DFT results

Task: estimate the r²SCAN result for the (001) surface plane of CaThB4C4 (P4/mnc) (remark: on (001), with the saddle 0.08 eV below the gas).
Answer: CH4 dissociation barrier starting from the gas-phase molecule at the r2SCAN level 0.00 eV